{"compound": "sodium gallium telluride (NaGaTe₂)", "space_group": "I4/mcm", "system": "(101)-oriented surface, 15.5 Å film", "method": "r2SCAN", "remark": "doubtful: it includes the strain energy of another functional's geometry", "surface energy γ [J/m^2]": 0.37}
{"compound": "galena (lead sulfide)", "system": "(001)-oriented surface, 8.9 Å film", "method": "PBEsol", "surface energy γ [J/m^2]": 0.31}
{"compound": "α-Ti", "space_group": "P63/mmc", "system": "(0001) surface, 6.9 Å film", "method": "PBE", "surface energy γ [J/m^2]": 2.00, "experiment": "Ti (P63/mmc): mean surface energy 1.7 J/m²"}
{"compound": "titanium dioxide", "space_group": "P6₂22", "system": "(112̄0)-oriented surface, 6.7 Å film", "method": "MACE-MPA-0+D3(BJ) (machine-learned potential)", "surface energy γ [J/m^2]": 0.66, "experiment": "TiO2 (rutile, P42/mnm): mean surface energy 2.2 J/m² (surface enthalpy)"}
{"compound": "ordered Hf₀.₅Ti₀.₅N", "space_group": "P4/mmm", "system": "(110)-oriented surface, 6.5 Å film", "method": "PET-MAD-S 1.6 (machine-learned potential)", "surface energy γ [J/m^2]": 1.38}
{"compound": "vacancy-ordered double perovskite Rb2SnCl6", "space_group": "Fm-3m", "system": "(111) surface, 17.5 Å film", "method": "PBE", "remark": "doubtful: it includes the strain energy of another functional's geometry", "surface energy γ [J/m^2]": 0.04}
{"compound": "ordered SrHf₀.₅Ti₀.₅O₃", "space_group": "I4/m", "system": "(100)-oriented surface, 11.1 Å film", "method": "PBEsol+U", "remark": "doubtful: it includes the strain energy of another functional's geometry", "surface energy γ [J/m^2]": 1.35}
{"compound": "ordered CdS₀.₂Te₀.₈", "space_group": "R3m", "system": "(112̄0)-oriented surface, 8.9 Å film", "method": "PBE", "remark": "doubtful: it includes the strain energy of another functional's geometry", "surface energy γ [J/m^2]": 0.17}
{"compound": "Li2O", "space_group": "Fm-3m", "system": "(111) surface, 16.0 Å film", "method": "MACE-MPA-0 (machine-learned potential)", "surface energy γ [J/m^2]": 0.43}
{"compound": "HfZr", "space_group": "P-6m2", "system": "(11-20) surface, 4.8 Å film", "method": "PET-OMat-S (machine-learned potential)", "surface energy γ [J/m^2]": 1.64}
{"compound": "tetragonal barium peroxide", "system": "(001)-oriented surface, 10.3 Å film", "method": "MACE-MPA-0 (machine-learned potential)", "surface energy γ [J/m^2]": 0.40}
{"compound": "HfCoIrSi2", "space_group": "Cmme", "system": "(110) surface, 4.8 Å film", "method": "SevenNet-0 (machine-learned potential)", "surface energy γ [J/m^2]": 1.51}
{"compound": "ordered Sc₀.₅Al₀.₅N", "space_group": "P3m1", "system": "(112̄0)-oriented surface, 5.0 Å film", "method": "PBE", "surface energy γ [J/m^2]": 1.54}
{"compound": "zirconium dodecaboride", "space_group": "Fm3̄m", "system": "(001)-oriented surface, 7.4 Å film", "method": "PBEsol", "surface energy γ [J/m^2]": 4.04}
{"compound": "γ-titanium aluminide", "space_group": "P4/mmm", "system": "(110)-oriented surface, 4.0 Å film", "method": "PET-MAD-S 1.6 (machine-learned potential)", "surface energy γ [J/m^2]": 1.80}
{"compound": "Ag2PdO2", "space_group": "Immm", "system": "(010) surface, 9.1 Å film", "method": "PBE", "surface energy γ [J/m^2]": 0.69}